Calculated properties

## ferroelectric orthorhombic HfO2, Si_Hf-O_i, lowest-energy configuration for each charge state
r²SCAN results
remark: not checked against measurements
min eig(P_ij), elastic dipole tensor, q = -2, E_F − E_VBM = 0 (positive for expansion): -0.7 eV
elastic dipole P_mid (intermediate eigenvalue, positive for outward expansion of the crystal), charge -2, E_F = VBM: 7.8 eV
largest principal value of the elastic dipole tensor in charge state -2 with the Fermi level at the VBM (positive for lattice expansion): 28.0 eV

## gas-phase dissociation Mo(CO)3(CNMe) → Mo(CO)2(CNMe) + CO, CNMe: methyl isocyanide
r2SCAN-D4//ωB97X-D3(BJ) results
remark: not checked against measurements
dissociation energy at 0 K: 2.01 eV

## dicobalt hexacarbonyl tert-butylacetylene adsorbed on β-Si3N4(0001) with 6.0 F and 6.0 NH per nm², intact molecule, surface coverage 0.67 nm^-2
RPBE-D3//r2SCAN+rVV10 results
remark: not checked against measurements
E_ad (negative values indicate attraction to the surface): -0.78 eV

## gaseous [LiF]2
PBE0-D3(BJ) results
electric dipole moment: 0.00 D
energy of the highest occupied molecular orbital: -8.91 eV
calculated HOMO-LUMO energy gap: 8.46 eV
ZPE: 18.8 kJ/mol
S⦵(298 K): 261 J/(mol K)
strongest IR band position (harmonic): 674 cm^-1

## the gas-phase dissociative electron attachment e⁻ + RuH2Cl → RuHCl⁻ + H
CCSD(T)//ωB97X-D3(BJ) results
remark: not checked against measurements; a species has a lower, rearranged form
thermochemical onset at 0 K: 0.22 eV

## CH2CO* on Mo(321)
detailed balance with unit sticking on r2SCAN+rVV10//rev-vdW-DF2 results
remark: the same calculation in rev-vdW-DF2 missed its lab check on binding energies
base-10 logarithm of the desorption rate constant in s⁻¹ at 200 °C: -16.9
base-10 logarithm of the desorption rate constant in s⁻¹ at 300 °C: -10.8
base-10 logarithm of the desorption rate constant in s⁻¹ at 400 °C: -6.6

## bare Mo(110) versus amorphous Si3N4 with 4.3 NH2 and 4.3 NH per nm², initial uptake of bis(cyclopentadienyl)dihydridomolybdenum after the inhibitor (dimethylamino)trimethylsilane (100 Pa; a full layer wherever it stays), under 10 Pa of precursor
transition-state theory on optB88-vdW//r2SCAN+rVV10 (no better than guessing on published processes) results
remark: r2SCAN+rVV10 missed its lab check on sticking probabilities; first steps on ideal surfaces, not a film's selectivity; one patch of a glass that a learned potential made; the slab has a lower form; this approach missed its lab check on selectivity; uptake on Mo(110) is rough
log10 of the uptake rate ratio of Mo(110) to Si3N4 at 150 °C: 13.1
log10 of the uptake rate ratio of Mo(110) to Si3N4 at 250 °C: 10.7
log10 of the uptake rate ratio of Mo(110) to Si3N4 at 350 °C: 9.1

## polar orthorhombic (Pca21) Hf0.5Zr0.5O2 with La on 12.5% of the cation sites and compensating vacancies on 3.12% of the O sites, (001) film at +2% biaxial strain, one quasi-random Hf14Zr14La4O62 cell, single domain, axis 1 the long one and 3 along the polarization as counted from fluorite
r2SCAN+rVV10 results
remark: the polar phase is strongly distorted
clamped-ion piezoelectric constant e33: 0.42 C/m²
e33 (internal-strain contribution): -1.64 C/m²
C33 (clamped-ion): 395 GPa

## gas-phase dissociation W(CO)5(CNMe)⁺ → W(CO)5⁺ + CNMe, CNMe: methyl isocyanide
ωB97M-V//ωB97X-D3(BJ) results
remark: not checked against measurements; far from the other functionals
E_diss at 0 K: 2.80 eV

## the transition state of the gas-phase protolysis SiHCl3 + HN(CH3)2 → SiCl3N(CH3)2 + H2, singlet path
ωB97X-D3(BJ) results
imag. freq. (abs. value): 1484 cm^-1
silicon–hydrogen interatomic distance for the additional bond joining the reactants: 1.86 Å
MBO of the extra Si–H bond between the two reactants: 0.21
net charge of the first reactant fragment from Hirshfeld population analysis: -0.17 e

## metal-insulator-metal stack (amorphous HfO2, TiN(111) electrodes, O excess of 5.2 atoms/nm²), Ti atom (bonded to 6 N at 2.07 to 2.16 Å; 2.3 Å into the electrode from the electrode's outer plane) in a stack
r2SCAN ΔSCF results
remark: atoms' shifts narrowly missed their lab check; one small model of the interface; the stack has a lower, rebuilt form
titanium 2p3/2 photoelectron binding energy E_b below the Fermi level, calibrated to one experimental reference line: 455.21 eV
Ti 2p binding energy shift relative to the average peak position in the electrode interior: 0.00 eV

## polar o-Hf0.5Zr0.5O2 with 6.25% of the cations replaced by Si, epitaxially strained to the (001) plane of the polar phase at +2% biaxial strain, in its own lowest-energy orientation, single Hf15Zr15Si2O64 SQS
LDA results
remark: not checked against measurements
shortest axis of the pseudocubic unit cell: 4.920 Å
intermediate pseudocubic lattice constant: 5.079 Å
longest pseudocubic lattice constant: 5.331 Å

## interstitial H near the interface of amorphous Al2O3 on amorphous In3GaZn2O8, 2.8 Å into the amorphous In3GaZn2O8 from interface 1, bonded to 1 O at charge +1, bonded to 1 In + 1 Zn at charge -1
TASK results
remark: one site in one model; shallow levels aren't counted; its depth differs with its charge
stable defect charge from VBM to CBM of amorphous In3GaZn2O8: 1 e

## the gas-phase dissociative ionization e⁻ + CF3COF → CF3⁺ + FCO + 2 e⁻, parent molecule: trifluoroacetyl fluoride
CCSD(T)//ωB97X-D3(BJ) results
thermochemical onset at 0 K: 12.89 eV

## Si27C18O45H54 supercell representing low-k OSG (SiCOH) with 2 terminal methyls per 3 Si, reaction Si-O + CH3OH → Si-OCH3 + H-O of one molecule with one Si-O bond, at a typical Si–O–Si linkage of 139°, breaking bond 1.62 Å, target Si bonded to 4 O, leaving O to 2 Si
r2SCAN on r2SCAN+rVV10 geometries results
remark: not checked against measurements; the glass is a bond-switching model
ΔE(free molecule + empty glass → pre-reaction complex): -0.23 eV

## amorphous gallium zinc oxide with an atomic Ga:Zn ratio of 1:5, Zn atom (neighbours O at 1.95, 2.00, 2.05 and 2.07 Å; nearest metal Zn at 2.74 Å; 3.98 Å from the defect) at an O vacancy (charge +1; the missing O was bonded to 4 Zn; nearest metals Zn at 1.8 Å, Zn at 2.1 Å, Zn at 2.3 Å, Zn at 2.5 Å and Zn at 3.4 Å)
HSE06 on r2SCAN geometries results
remark: a learned potential made the glass; this form is never the stable one in HSE06
atomic s spin population ρ_s in the PAW sphere: 0.003 electrons
p-electron spin moment of the atom within its PAW sphere: 0.002 electrons
d contribution to the atomic spin moment inside the PAW sphere: 0.001 electrons

## dehydrated amorphous SiO2 with strained, exposed Si sites and 1.4 free OH/nm², C atom (bonded to 2 H, C and P) of intact adsorbed BuPO3H2, at a coverage of 0.69/nm²
r2SCAN ΔSCF on r2SCAN+rVV10 geometries results
remark: not checked against measurements; one small patch, and a learned potential made the glass; the surface is metastable, as it has a lower form; at best metastable, as a reacted form is lower
core-level C 1s binding-energy shift (relative to C bonded to 2 H, C and P in gaseous BuPO3H2): 1.03 eV
initial-state part of the C 1s shift (relative to C bonded to 2 H, C and P in gaseous BuPO3H2): 1.61 eV
final-state (screening) part of the C 1s shift (relative to C bonded to 2 H, C and P in gaseous BuPO3H2): -0.58 eV

## Ta-decorated Σ5 (310)[001] symmetric tilt GB in face-centred cubic Cu, solute concentration per unit boundary area: 1.24 nm⁻²
r²SCAN results
remark: this method missed its lab check
segregation energy at the most stable site, relative to the most stable site in bulk Cu (negative = bound): -1.10 eV

## CH2 adsorbed on Si-terminated CoSi2(111) precovered with 5.4 Cl per nm², 1.12 nm² cell
RPBE//rev-vdW-DF2 results
remark: the same calculation in rev-vdW-DF2 missed its lab check on clean surfaces; the surface itself rearranges; the layer rearranges into a lower form than its reference
formation energy ΔE_f with respect to gaseous CH4 and H2: 1.15 eV
change in adsorption energy relative to the clean surface (positive = weaker binding): -0.03 eV

## polar dissociation of an isolated SiHF2 molecule to SiF2⁺ and H⁻ by electron impact
CCSD(T)//ωB97X-D3(BJ) results
remark: not checked against measurements
thermochemical onset at 0 K: 11.77 eV

## reaction Ta((CH3)3CN)(N(CH3)2)2(NH3)* → Ta((CH3)3CN)(N(CH3)2)2* + NH3* on N-terminated ε-TaN(10-11)
r2SCAN+rVV10//rev-vdW-DF2 results
remark: this method puts whole depositions too far uphill
energy change of the surface reaction, each species adsorbed on its own: -1.44 eV

## wurtzite Zn0.67Mg0.33O with uncompensated vacancies on 6.25% of the O sites, stress-free, one quasi-random Zn32Mg16O45 cell, lowest unconstrained path found for polarization reversal in 48 formula units
r2SCAN+rVV10 results
volume per cation site at the transition state: 23.11 Å³
c/a ratio at the transition state: 1.579
calculated VBM–CBM gap (at the transition state): 2.60 eV

## hydroxylated wurtzite ZnO(0001), with 5.6 bridging OH per nm², surface Zn atom (bonded to 3 O, and to O of the adsorbate; 1.2 Å below the adsorbate-free surface's top heavy atom) beside the adsorbed product of the step O-ZnEt* + H2O → O-Zn(OH)* + C2H6 (earlier: ZnEt2 binds at O-H and loses Et as C2H6), coverage 0.92 per nm²
PBEsol ΔSCF on r2SCAN+rVV10 geometries results
remark: its lab check passed, but had no case like this; the slab has an unscreened polarization field; the slab's own field lowers the top's lines by roughly 0.2 eV against the substrate's; its calibration, in a metal, may not carry over; the product may have lower forms
BE(Zn 2p3/2) relative to E_vac of the surface prior to adsorption (single-line experimental calibration): 1024.18 eV

## polar orthorhombic (Pca21) ZrO2 with Sc on 6.25% of the cation sites and compensating vacancies on 1.56% of the O sites, clamped to the polar phase's (001) plane at -2% biaxial strain, in its own lowest orientation, one quasi-random Zr30Sc2O63 cell
r2SCAN+rVV10 results
effective coordination number (ECN) of Sc: 6.2
average length of bonds to Sc: 2.136 Å
effective coordination number (ECN) of Zr: 6.7
average length of bonds to Zr: 2.140 Å
effective coordination number (ECN) of O: 3.4
average length of bonds to O: 2.139 Å